Relaxed structures from a DFT study of Pd at the Σ11 (113)[1-10] symmetric tilt grain boundary in fcc Ir

They can include metastable forms and reference structures, such as a clean host or a free molecule. Learned potentials proposed many of the starting structures, and made any amorphous part.

A periodic cell (Ir153Pd), relaxed in r2SCAN with the first 21 atoms held:
154
Lattice="9.5158 -4.5086 0 0 9.0173 0 0 0 25.7641" pbc="T T T"
Ir 7.477 -2.276 0
Ir 0.68 2.233 0
Ir 3.399 2.233 0
Ir 6.117 2.233 0
Ir 8.836 2.233 0
Ir 2.039 6.741 0
Ir 4.758 6.741 0
Ir 2.039 0.203 1.291
Ir 4.758 0.203 1.291
Ir 7.477 0.203 1.291
Ir 0.68 4.712 1.291
Ir 3.399 4.712 1.291
Ir 6.117 4.712 1.291
Ir 8.836 4.712 1.291
Ir 2.039 0.203 24.473
Ir 4.758 0.203 24.473
Ir 7.477 0.203 24.473
Ir 0.68 4.712 24.473
Ir 3.399 4.712 24.473
Ir 6.117 4.712 24.473
Ir 8.836 4.712 24.473
Ir 6.12 -1.839 2.343
Ir 8.838 -1.839 2.343
Ir 2.041 2.67 2.342
Ir 4.761 2.669 2.342
Ir 7.479 2.67 2.343
Ir 0.682 7.179 2.343
Ir 3.401 7.178 2.342
Ir 0.678 0.621 3.557
Ir 3.397 0.62 3.556
Ir 6.117 0.621 3.556
Ir 8.836 0.621 3.555
Ir 2.038 5.129 3.557
Ir 4.756 5.13 3.557
Ir 7.475 5.129 3.555
Ir 4.757 -1.436 4.693
Ir 7.476 -1.435 4.695
Ir 0.679 3.074 4.694
Ir 3.398 3.073 4.695
Ir 6.116 3.074 4.695
Ir 8.834 3.073 4.695
Ir 2.038 7.581 4.694
Ir 8.84 -3.481 5.869
Ir 2.04 1.026 5.862
Ir 4.76 1.027 5.862
Ir 7.476 1.027 5.869
Ir 0.681 5.535 5.864
Ir 3.4 5.535 5.865
Ir 6.119 5.535 5.864
Ir 3.397 -1.024 7.014
Ir 6.116 -1.023 7.013
Ir 8.834 -1.022 7.016
Ir 2.039 3.486 7.017
Ir 4.756 3.486 7.017
Ir 7.476 3.486 7.016
Ir 0.679 7.995 7.013
Ir 7.478 -3.069 8.184
Ir 0.68 1.441 8.187
Ir 3.399 1.438 8.181
Ir 6.12 1.441 8.187
Ir 8.838 1.44 8.184
Ir 2.04 5.947 8.184
Ir 4.76 5.948 8.184
Ir 2.042 -0.617 9.321
Ir 4.758 -0.616 9.32
Ir 7.474 -0.622 9.328
Ir 0.681 3.893 9.326
Ir 3.4 3.888 9.337
Ir 6.119 3.894 9.326
Ir 8.842 3.887 9.328
Ir 6.115 -2.666 10.537
Ir 8.836 -2.663 10.536
Ir 2.029 1.841 10.515
Ir 4.767 1.84 10.513
Ir 7.474 1.845 10.536
Ir 3.397 6.349 10.539
Ir 0.68 6.352 10.536
Ir 0.687 -0.19 11.592
Ir 3.398 -0.218 11.587
Ir 6.109 -0.19 11.591
Ir 8.833 -0.198 11.591
Ir 2.034 4.324 11.593
Ir 4.763 4.324 11.593
Ir 7.479 4.31 11.591
Ir 4.771 -2.23 12.88
Ir 7.487 -2.23 12.88
Pd 3.402 2.237 12.881
Ir 0.656 2.282 12.88
Ir 6.147 2.282 12.88
Ir 8.832 2.279 12.88
Ir 2.032 6.787 12.88
Ir 0.69 -0.193 14.172
Ir 3.401 -0.222 14.177
Ir 6.112 -0.193 14.172
Ir 8.836 -0.201 14.172
Ir 2.037 4.321 14.17
Ir 4.765 4.321 14.17
Ir 7.482 4.307 14.173
Ir 6.116 -2.668 15.226
Ir 8.838 -2.665 15.226
Ir 2.03 1.838 15.249
Ir 4.768 1.838 15.248
Ir 7.475 1.843 15.226
Ir 0.682 6.349 15.225
Ir 3.399 6.346 15.223
Ir 2.042 -0.617 16.442
Ir 4.758 -0.617 16.443
Ir 7.474 -0.622 16.435
Ir 0.681 3.893 16.437
Ir 3.4 3.888 16.427
Ir 6.12 3.893 16.437
Ir 8.842 3.886 16.435
Ir 7.477 -3.069 17.579
Ir 0.679 1.44 17.576
Ir 3.399 1.436 17.582
Ir 6.119 1.441 17.576
Ir 8.836 1.439 17.579
Ir 2.039 5.947 17.579
Ir 4.759 5.947 17.579
Ir 3.399 -1.025 18.75
Ir 8.836 -1.023 18.747
Ir 2.041 3.485 18.747
Ir 4.758 3.485 18.747
Ir 7.479 3.485 18.747
Ir 6.118 -1.024 18.751
Ir 0.681 7.993 18.75
Ir 8.84 -3.482 19.895
Ir 2.04 1.025 19.901
Ir 4.76 1.026 19.9
Ir 7.476 1.026 19.895
Ir 0.681 5.534 19.898
Ir 3.4 5.534 19.898
Ir 6.12 5.534 19.898
Ir 4.761 -1.438 21.07
Ir 7.48 -1.437 21.068
Ir 0.682 3.072 21.069
Ir 3.401 3.07 21.069
Ir 6.119 3.072 21.069
Ir 8.838 3.071 21.068
Ir 2.041 7.579 21.07
Ir 0.68 0.62 22.207
Ir 3.399 0.619 22.207
Ir 6.119 0.62 22.207
Ir 8.838 0.619 22.208
Ir 2.04 5.128 22.207
Ir 4.759 5.128 22.207
Ir 7.477 5.128 22.208
Ir 6.12 -1.838 23.421
Ir 8.838 -1.838 23.421
Ir 2.041 2.67 23.422
Ir 4.76 2.67 23.422
Ir 7.478 2.67 23.421
Ir 0.681 7.179 23.421
Ir 3.401 7.178 23.422

A periodic cell (Ir153Pd), relaxed in r2SCAN with the first 21 atoms held:
154
Lattice="9.5158 -4.5086 0 0 9.0173 0 0 0 25.7641" pbc="T T T"
Ir 7.477 -2.276 0
Ir 0.68 2.233 0
Ir 3.399 2.233 0
Ir 6.117 2.233 0
Ir 8.836 2.233 0
Ir 2.039 6.741 0
Ir 4.758 6.741 0
Ir 2.039 0.203 1.291
Ir 4.758 0.203 1.291
Ir 7.477 0.203 1.291
Ir 0.68 4.712 1.291
Ir 3.399 4.712 1.291
Ir 6.117 4.712 1.291
Ir 8.836 4.712 1.291
Ir 2.039 0.203 24.473
Ir 4.758 0.203 24.473
Ir 7.477 0.203 24.473
Ir 0.68 4.712 24.473
Ir 3.399 4.712 24.473
Ir 6.117 4.712 24.473
Ir 8.836 4.712 24.473
Ir 6.119 -1.838 2.342
Ir 8.837 -1.838 2.342
Ir 2.041 2.67 2.343
Ir 4.762 2.67 2.342
Ir 7.479 2.67 2.342
Ir 0.682 7.179 2.342
Ir 3.401 7.179 2.342
Ir 0.678 0.621 3.556
Ir 3.397 0.621 3.556
Ir 6.117 0.623 3.556
Ir 8.834 0.622 3.557
Ir 2.038 5.13 3.557
Ir 4.757 5.131 3.557
Ir 7.475 5.131 3.556
Ir 4.757 -1.435 4.694
Ir 7.479 -1.434 4.701
Ir 0.678 3.073 4.692
Ir 3.398 3.073 4.692
Ir 6.113 3.075 4.701
Ir 8.835 3.074 4.695
Ir 2.038 7.583 4.695
Ir 8.839 -3.48 5.862
Ir 2.04 1.028 5.864
Ir 4.758 1.028 5.861
Ir 7.477 1.028 5.864
Ir 0.683 5.537 5.864
Ir 3.399 5.537 5.865
Ir 6.12 5.537 5.864
Ir 3.397 -1.023 7.015
Ir 6.115 -1.019 7.013
Ir 8.835 -1.02 7.018
Ir 2.038 3.486 7.018
Ir 4.756 3.488 7.017
Ir 7.477 3.49 7.012
Ir 0.679 7.994 7.014
Ir 7.481 -3.071 8.188
Ir 0.681 1.443 8.184
Ir 3.399 1.443 8.184
Ir 6.115 1.437 8.188
Ir 8.835 1.442 8.185
Ir 2.041 5.952 8.201
Ir 4.761 5.951 8.185
Ir 2.04 -0.609 9.33
Ir 4.758 -0.617 9.325
Ir 7.476 -0.616 9.322
Ir 0.671 3.893 9.306
Ir 3.41 3.893 9.305
Ir 6.122 3.893 9.322
Ir 8.838 3.891 9.325
Ir 6.119 -2.664 10.538
Ir 8.846 -2.652 10.543
Ir 2.038 1.824 10.523
Ir 7.471 1.844 10.537
Ir 4.745 1.856 10.543
Ir 0.663 6.373 10.522
Ir 3.412 6.373 10.521
Ir 0.674 -0.195 11.595
Ir 3.403 -0.195 11.595
Ir 6.119 -0.193 11.59
Ir 8.821 -0.195 11.587
Pd 2.038 4.322 11.616
Ir 4.772 4.314 11.588
Ir 7.474 4.315 11.59
Ir 4.754 -2.237 12.873
Ir 7.48 -2.231 12.881
Ir 0.68 2.26 12.895
Ir 3.404 2.26 12.896
Ir 6.12 2.278 12.88
Ir 8.846 2.271 12.873
Ir 2.042 6.818 12.9
Ir 0.677 -0.204 14.175
Ir 3.407 -0.204 14.175
Ir 6.121 -0.208 14.172
Ir 8.845 -0.208 14.165
Ir 2.041 4.301 14.201
Ir 4.755 4.301 14.165
Ir 7.478 4.301 14.172
Ir 6.119 -2.672 15.222
Ir 8.834 -2.672 15.226
Ir 2.04 1.837 15.22
Ir 4.762 1.837 15.226
Ir 7.478 1.836 15.222
Ir 0.681 6.349 15.219
Ir 3.399 6.349 15.219
Ir 2.041 -0.62 16.442
Ir 4.763 -0.62 16.44
Ir 7.479 -0.618 16.437
Ir 0.68 3.888 16.441
Ir 3.402 3.888 16.44
Ir 6.119 3.89 16.438
Ir 8.835 3.889 16.44
Ir 7.477 -3.071 17.576
Ir 0.68 1.436 17.579
Ir 3.399 1.435 17.579
Ir 6.118 1.437 17.577
Ir 8.836 1.437 17.577
Ir 2.04 5.947 17.576
Ir 4.759 5.946 17.576
Ir 3.4 -1.026 18.747
Ir 6.12 -1.026 18.748
Ir 8.838 -1.026 18.746
Ir 2.04 3.483 18.747
Ir 4.758 3.483 18.746
Ir 7.477 3.482 18.748
Ir 0.68 7.991 18.747
Ir 8.837 -3.484 19.899
Ir 2.041 1.025 19.899
Ir 4.761 1.025 19.899
Ir 7.479 1.024 19.899
Ir 0.682 5.534 19.898
Ir 3.4 5.533 19.898
Ir 6.119 5.533 19.899
Ir 4.76 -1.439 21.069
Ir 7.478 -1.439 21.071
Ir 0.682 3.07 21.069
Ir 3.402 3.07 21.069
Ir 6.121 3.07 21.071
Ir 8.839 3.069 21.069
Ir 2.041 7.579 21.07
Ir 0.681 0.618 22.207
Ir 3.4 0.618 22.207
Ir 6.118 0.618 22.207
Ir 8.837 0.618 22.207
Ir 2.04 5.127 22.206
Ir 4.759 5.127 22.206
Ir 7.478 5.127 22.207
Ir 6.119 -1.839 23.423
Ir 8.838 -1.839 23.422
Ir 2.041 2.67 23.421
Ir 4.76 2.67 23.422
Ir 7.479 2.67 23.423
Ir 0.681 7.178 23.422
Ir 3.401 7.178 23.422

A periodic cell (Ir153Pd), relaxed in r2SCAN with the first 21 atoms held:
154
Lattice="9.5158 -4.5086 0 0 9.0173 0 0 0 25.7641" pbc="T T T"
Ir 7.477 -2.276 0
Ir 0.68 2.233 0
Ir 3.399 2.233 0
Ir 6.117 2.233 0
Ir 8.836 2.233 0
Ir 2.039 6.741 0
Ir 4.758 6.741 0
Ir 2.039 0.203 1.291
Ir 4.758 0.203 1.291
Ir 7.477 0.203 1.291
Ir 0.68 4.712 1.291
Ir 3.399 4.712 1.291
Ir 6.117 4.712 1.291
Ir 8.836 4.712 1.291
Ir 2.039 0.203 24.473
Ir 4.758 0.203 24.473
Ir 7.477 0.203 24.473
Ir 0.68 4.712 24.473
Ir 3.399 4.712 24.473
Ir 6.117 4.712 24.473
Ir 8.836 4.712 24.473
Ir 6.12 -1.839 2.342
Ir 8.841 -1.838 2.349
Ir 2.041 2.669 2.34
Ir 4.761 2.669 2.341
Ir 7.477 2.671 2.349
Ir 0.682 7.178 2.342
Ir 3.401 7.179 2.344
Ir 0.678 0.621 3.555
Ir 3.397 0.619 3.556
Ir 6.116 0.621 3.555
Ir 8.834 0.622 3.556
Ir 2.038 5.129 3.557
Ir 4.756 5.129 3.557
Ir 7.476 5.13 3.556
Ir 4.758 -1.437 4.693
Ir 7.476 -1.434 4.693
Ir 0.68 3.074 4.699
Ir 3.397 3.07 4.69
Ir 6.115 3.074 4.699
Ir 8.836 3.075 4.694
Ir 2.037 7.58 4.693
Ir 8.84 -3.486 5.868
Ir 2.041 1.027 5.862
Ir 4.759 1.027 5.862
Ir 7.476 1.022 5.868
Ir 0.68 5.536 5.864
Ir 3.401 5.535 5.876
Ir 6.12 5.536 5.864
Ir 3.397 -1.019 7.02
Ir 6.114 -1.025 7.018
Ir 8.837 -1.021 7.017
Ir 2.027 3.481 6.997
Ir 4.769 3.481 6.996
Ir 7.475 3.488 7.017
Ir 0.681 7.993 7.017
Ir 7.479 -3.066 8.186
Ir 0.69 1.449 8.189
Ir 3.401 1.418 8.178
Ir 6.109 1.448 8.188
Ir 8.837 1.443 8.187
Ir 2.03 5.962 8.178
Ir 4.77 5.962 8.178
Ir 2.035 -0.616 9.326
Ir 4.766 -0.617 9.327
Ir 7.482 -0.615 9.326
Ir 0.655 3.893 9.326
Pd 3.4 3.889 9.309
Ir 6.146 3.893 9.326
Ir 8.834 3.893 9.326
Ir 6.107 -2.676 10.539
Ir 8.833 -2.663 10.54
Ir 2.027 1.833 10.547
Ir 4.767 1.832 10.549
Ir 7.477 1.845 10.54
Ir 0.687 6.342 10.54
Ir 3.397 6.365 10.548
Ir 0.68 -0.196 11.592
Ir 3.398 -0.2 11.59
Ir 6.117 -0.196 11.593
Ir 8.834 -0.198 11.598
Ir 2.048 4.314 11.604
Ir 4.747 4.315 11.603
Ir 7.479 4.31 11.598
Ir 4.76 -2.226 12.885
Ir 7.478 -2.227 12.877
Ir 0.679 2.277 12.884
Ir 3.401 2.277 12.868
Ir 6.123 2.278 12.883
Ir 8.841 2.282 12.877
Ir 2.042 6.791 12.885
Ir 0.682 -0.204 14.174
Ir 3.401 -0.203 14.172
Ir 6.121 -0.204 14.175
Ir 8.839 -0.204 14.175
Ir 2.038 4.303 14.173
Ir 4.764 4.303 14.172
Ir 7.48 4.305 14.175
Ir 6.119 -2.67 15.227
Ir 8.836 -2.671 15.225
Ir 2.039 1.839 15.224
Ir 4.759 1.84 15.224
Ir 7.478 1.838 15.225
Ir 0.679 6.348 15.227
Ir 3.399 6.348 15.224
Ir 2.041 -0.618 16.439
Ir 4.76 -0.618 16.439
Ir 7.478 -0.618 16.44
Ir 0.681 3.89 16.442
Ir 3.4 3.894 16.428
Ir 6.12 3.89 16.441
Ir 8.838 3.89 16.441
Ir 7.477 -3.071 17.578
Ir 0.68 1.439 17.577
Ir 3.399 1.44 17.576
Ir 6.117 1.439 17.577
Ir 8.836 1.438 17.578
Ir 2.04 5.947 17.577
Ir 4.758 5.947 17.577
Ir 3.399 -1.025 18.747
Ir 6.118 -1.025 18.748
Ir 8.837 -1.025 18.749
Ir 2.041 3.484 18.748
Ir 4.758 3.484 18.747
Ir 7.478 3.484 18.749
Ir 0.682 7.992 18.748
Ir 8.838 -3.483 19.898
Ir 2.041 1.026 19.898
Ir 4.76 1.025 19.898
Ir 7.478 1.026 19.898
Ir 0.682 5.534 19.899
Ir 3.4 5.535 19.898
Ir 6.119 5.534 19.899
Ir 4.761 -1.438 21.07
Ir 7.479 -1.438 21.069
Ir 0.682 3.071 21.07
Ir 3.401 3.071 21.069
Ir 6.12 3.071 21.07
Ir 8.839 3.071 21.069
Ir 2.041 7.579 21.07
Ir 0.681 0.619 22.207
Ir 3.4 0.619 22.207
Ir 6.118 0.619 22.207
Ir 8.837 0.619 22.207
Ir 2.041 5.127 22.207
Ir 4.759 5.128 22.207
Ir 7.478 5.128 22.207
Ir 6.119 -1.839 23.421
Ir 8.838 -1.838 23.421
Ir 2.041 2.67 23.422
Ir 4.76 2.67 23.422
Ir 7.479 2.67 23.422
Ir 0.682 7.179 23.421
Ir 3.401 7.179 23.422

A periodic cell (Ir153Pd), relaxed in r2SCAN with the first 21 atoms held:
154
Lattice="9.5158 -4.5086 0 0 9.0173 0 0 0 25.7641" pbc="T T T"
Ir 7.477 -2.276 0
Ir 0.68 2.233 0
Ir 3.399 2.233 0
Ir 6.117 2.233 0
Ir 8.836 2.233 0
Ir 2.039 6.741 0
Ir 4.758 6.741 0
Ir 2.039 0.203 1.291
Ir 4.758 0.203 1.291
Ir 7.477 0.203 1.291
Ir 0.68 4.712 1.291
Ir 3.399 4.712 1.291
Ir 6.117 4.712 1.291
Ir 8.836 4.712 1.291
Ir 2.039 0.203 24.473
Ir 4.758 0.203 24.473
Ir 7.477 0.203 24.473
Ir 0.68 4.712 24.473
Ir 3.399 4.712 24.473
Ir 6.117 4.712 24.473
Ir 8.836 4.712 24.473
Ir 6.12 -1.838 2.343
Ir 8.839 -1.838 2.342
Ir 2.042 2.67 2.342
Ir 4.761 2.67 2.342
Ir 7.478 2.67 2.342
Ir 0.682 7.177 2.341
Ir 3.401 7.178 2.341
Ir 0.678 0.62 3.555
Ir 3.398 0.619 3.555
Ir 6.112 0.621 3.56
Ir 8.835 0.62 3.557
Ir 2.038 5.129 3.557
Ir 4.757 5.129 3.557
Ir 7.48 5.129 3.56
Ir 4.757 -1.437 4.692
Ir 7.475 -1.436 4.693
Ir 0.68 3.072 4.694
Ir 3.397 3.072 4.694
Ir 6.117 3.073 4.693
Ir 8.835 3.071 4.692
Ir 2.038 7.58 4.694
Ir 8.837 -3.482 5.867
Ir 2.041 1.023 5.861
Ir 4.76 1.026 5.867
Ir 7.479 1.028 5.862
Ir 0.681 5.533 5.863
Ir 3.401 5.533 5.864
Ir 6.118 5.537 5.862
Ir 3.397 -1.024 7.014
Ir 6.115 -1.028 7.018
Ir 8.833 -1.024 7.016
Ir 2.038 3.483 7.024
Ir 4.759 3.485 7.015
Ir 7.476 3.481 7.018
Ir 0.678 7.993 7.014
Ir 7.478 -3.07 8.185
Ir 0.671 1.436 8.166
Ir 3.411 1.436 8.164
Ir 6.119 1.438 8.185
Ir 8.839 1.435 8.186
Ir 4.757 5.943 8.187
Ir 2.04 5.951 8.186
Ir 2.04 -0.632 9.323
Ir 4.75 -0.61 9.326
Ir 7.478 -0.62 9.325
Ir 0.674 3.902 9.319
Ir 3.406 3.901 9.32
Ir 6.118 3.889 9.325
Ir 8.846 3.899 9.327
Ir 6.118 -2.67 10.54
Ir 8.815 -2.671 10.543
Pd 2.038 1.847 10.532
Ir 4.775 1.838 10.543
Ir 7.472 1.839 10.54
Ir 0.668 6.349 10.534
Ir 3.407 6.349 10.535
Ir 0.67 -0.217 11.599
Ir 3.408 -0.218 11.599
Ir 6.118 -0.202 11.593
Ir 8.845 -0.214 11.589
Ir 2.038 4.338 11.599
Ir 4.748 4.295 11.589
Ir 7.475 4.306 11.593
Ir 4.751 -2.221 12.885
Ir 7.482 -2.233 12.882
Ir 0.67 2.282 12.91
Ir 3.412 2.281 12.908
Ir 6.118 2.276 12.882
Ir 8.848 2.287 12.885
Ir 2.042 6.777 12.876
Ir 0.685 -0.192 14.172
Ir 3.399 -0.193 14.172
Ir 6.12 -0.201 14.174
Ir 8.837 -0.192 14.171
Ir 2.042 4.295 14.173
Ir 4.762 4.317 14.17
Ir 7.48 4.308 14.174
Ir 6.117 -2.668 15.224
Ir 8.836 -2.664 15.23
Ir 2.04 1.842 15.227
Ir 4.76 1.844 15.229
Ir 7.478 1.841 15.223
Ir 0.681 6.351 15.227
Ir 3.398 6.351 15.228
Ir 2.041 -0.618 16.44
Ir 4.759 -0.617 16.441
Ir 7.479 -0.615 16.44
Ir 0.681 3.893 16.442
Ir 3.4 3.893 16.442
Ir 6.119 3.894 16.439
Ir 8.838 3.892 16.441
Ir 7.479 -3.067 17.574
Ir 0.68 1.441 17.581
Ir 3.399 1.441 17.581
Ir 6.116 1.442 17.574
Ir 8.836 1.442 17.578
Ir 2.039 5.95 17.578
Ir 4.758 5.951 17.578
Ir 3.399 -1.022 18.749
Ir 6.119 -1.022 18.748
Ir 8.836 -1.022 18.749
Ir 2.04 3.486 18.748
Ir 4.759 3.487 18.749
Ir 7.477 3.486 18.748
Ir 0.681 7.995 18.749
Ir 8.837 -3.482 19.899
Ir 2.041 1.027 19.9
Ir 4.761 1.027 19.9
Ir 7.479 1.027 19.9
Ir 0.681 5.536 19.899
Ir 3.401 5.536 19.899
Ir 6.119 5.536 19.9
Ir 4.76 -1.437 21.07
Ir 7.479 -1.436 21.069
Ir 0.682 3.072 21.069
Ir 3.401 3.072 21.069
Ir 6.12 3.072 21.069
Ir 8.838 3.072 21.07
Ir 2.041 7.58 21.07
Ir 0.68 0.621 22.207
Ir 3.4 0.621 22.207
Ir 6.118 0.62 22.208
Ir 8.838 0.62 22.208
Ir 2.04 5.128 22.207
Ir 4.758 5.129 22.208
Ir 7.478 5.128 22.207
Ir 6.119 -1.838 23.422
Ir 8.838 -1.838 23.422
Ir 2.041 2.67 23.422
Ir 4.76 2.67 23.422
Ir 7.479 2.671 23.422
Ir 0.682 7.179 23.422
Ir 3.4 7.179 23.422

A slab (Ir153Pd), relaxed in r2SCAN with the first 21 atoms held:
154
Lattice="9.5158 -4.5086 0 0 9.0173 0 0 0 37.1" pbc="T T F"
Ir 2.036 0.199 17.839
Ir 4.755 0.199 17.839
Ir 7.474 0.199 17.839
Ir 0.677 4.708 17.839
Ir 3.396 4.707 17.839
Ir 6.114 4.707 17.839
Ir 8.833 4.707 17.839
Ir 7.474 -2.278 19.133
Ir 0.677 2.231 19.133
Ir 3.396 2.231 19.133
Ir 6.114 2.231 19.133
Ir 8.833 2.231 19.133
Ir 2.036 6.739 19.133
Ir 4.755 6.739 19.133
Ir 2.036 0.206 20.416
Ir 4.755 0.206 20.416
Ir 7.474 0.206 20.416
Ir 0.677 4.715 20.416
Ir 3.396 4.715 20.416
Ir 6.114 4.715 20.416
Ir 8.833 4.715 20.416
Pd 3.395 2.265 6.342
Ir 4.764 -2.208 6.48
Ir 7.466 -2.196 6.499
Ir 0.628 2.311 6.494
Ir 6.163 2.31 6.494
Ir 8.842 2.312 6.499
Ir 2.026 6.811 6.48
Ir 0.687 -0.166 7.39
Ir 6.099 -0.167 7.389
Ir 8.813 -0.17 7.386
Ir 2.002 4.318 7.449
Ir 4.786 4.32 7.45
Ir 7.488 4.338 7.387
Ir 3.394 -0.236 7.478
Ir 3.395 6.321 8.646
Ir 6.102 -2.702 8.668
Ir 8.835 -2.696 8.669
Ir 2.046 1.821 8.652
Ir 4.744 1.821 8.651
Ir 7.471 1.813 8.669
Ir 0.689 6.314 8.668
Ir 2.031 -0.614 9.799
Ir 4.761 -0.614 9.799
Ir 7.472 -0.625 9.796
Ir 0.672 3.887 9.797
Ir 3.396 3.891 9.771
Ir 6.12 3.887 9.797
Ir 8.837 3.884 9.795
Ir 7.471 -3.073 10.941
Ir 0.679 1.432 10.938
Ir 3.394 1.43 10.938
Ir 6.109 1.433 10.938
Ir 8.833 1.435 10.941
Ir 2.037 5.936 10.948
Ir 4.751 5.935 10.949
Ir 3.394 -1.027 12.098
Ir 6.111 -1.029 12.103
Ir 8.831 -1.027 12.099
Ir 2.036 3.481 12.098
Ir 4.753 3.481 12.098
Ir 7.474 3.482 12.099
Ir 0.677 7.988 12.103
Ir 8.837 -3.484 13.268
Ir 2.037 1.024 13.273
Ir 4.753 1.023 13.273
Ir 7.469 1.025 13.267
Ir 0.676 5.531 13.276
Ir 3.396 5.533 13.277
Ir 6.114 5.532 13.277
Ir 4.755 -1.44 14.427
Ir 7.474 -1.438 14.428
Ir 0.675 3.07 14.426
Ir 3.395 3.07 14.423
Ir 6.115 3.071 14.426
Ir 8.832 3.07 14.428
Ir 2.035 7.578 14.427
Ir 0.676 0.617 15.577
Ir 3.395 0.617 15.577
Ir 6.113 0.617 15.577
Ir 8.832 0.617 15.577
Ir 2.035 5.125 15.579
Ir 4.753 5.125 15.58
Ir 7.473 5.125 15.577
Ir 6.115 -1.842 16.788
Ir 8.834 -1.841 16.786
Ir 2.037 2.667 16.787
Ir 4.756 2.666 16.787
Ir 7.474 2.667 16.786
Ir 0.678 7.176 16.788
Ir 3.397 7.175 16.788
Ir 6.114 -1.836 21.468
Ir 8.833 -1.837 21.468
Ir 2.036 2.672 21.468
Ir 4.755 2.672 21.468
Ir 7.473 2.672 21.468
Ir 0.677 7.181 21.468
Ir 3.395 7.181 21.468
Ir 0.676 0.623 22.69
Ir 3.395 0.623 22.69
Ir 6.114 0.623 22.69
Ir 8.833 0.623 22.69
Ir 2.036 5.132 22.691
Ir 4.755 5.132 22.691
Ir 7.473 5.131 22.69
Ir 4.755 -1.432 23.815
Ir 7.474 -1.432 23.815
Ir 0.677 3.076 23.815
Ir 3.396 3.076 23.815
Ir 6.114 3.076 23.815
Ir 8.833 3.076 23.815
Ir 2.036 7.585 23.815
Ir 8.833 -3.48 25.004
Ir 2.036 1.028 25.004
Ir 4.755 1.028 25.004
Ir 7.474 1.028 25.004
Ir 0.677 5.537 25.004
Ir 3.395 5.537 25.004
Ir 6.114 5.537 25.004
Ir 3.394 -1.022 26.151
Ir 6.113 -1.022 26.151
Ir 8.832 -1.022 26.151
Ir 2.035 3.487 26.151
Ir 4.754 3.487 26.151
Ir 7.472 3.487 26.151
Ir 0.675 7.995 26.151
Ir 7.474 -3.069 27.312
Ir 0.677 1.44 27.312
Ir 3.396 1.44 27.312
Ir 6.115 1.44 27.312
Ir 8.833 1.44 27.312
Ir 2.036 5.948 27.312
Ir 4.755 5.948 27.312
Ir 2.036 -0.64 28.427
Ir 4.755 -0.64 28.426
Ir 7.474 -0.64 28.426
Ir 0.677 3.868 28.427
Ir 3.396 3.868 28.427
Ir 6.114 3.868 28.427
Ir 8.833 3.868 28.427
Ir 6.112 -2.63 29.716
Ir 8.831 -2.63 29.716
Ir 2.034 1.878 29.716
Ir 4.753 1.878 29.716
Ir 7.472 1.878 29.716
Ir 0.674 6.387 29.716
Ir 3.393 6.387 29.716
Ir 0.677 -0.146 30.603
Ir 3.396 -0.146 30.603
Ir 6.114 -0.146 30.603
Ir 8.833 -0.146 30.603
Ir 2.036 4.362 30.603
Ir 4.755 4.362 30.603
Ir 7.474 4.362 30.603
